{"compound": "ZnTiO3", "space_group": "P-1", "method": "DFT-LDA", "ΔHf [eV atom⁻¹]": -2.55, "experimental value": "ZnTiO3 (R-3): formation enthalpy = -309.1 kcal/mol (298 K)"}
{"compound": "lithium niobite", "space_group": "P6_3/mmc, #194", "system": "iron substituting for niobium (FeNb), 1 out of 8", "method": "DFT (PBEsol)", "energy of substitution [eV]": 3.48}
{"compound": "Cu3Sn", "space_group": "Pm-3m, #221", "system": "(311) surface plane, 10.3 Å thick film", "method": "r2SCAN meta-GGA", "surface energy per unit area [J/m2]": 1.08}
{"compound": "NbMo7", "space_group": "P4/mmm, #123", "system": "tungsten substituting for molybdenum (WMo) (site 1 of 4), 1 out of 28", "method": "r2SCAN meta-GGA", "energy of substitution [eV]": -0.02}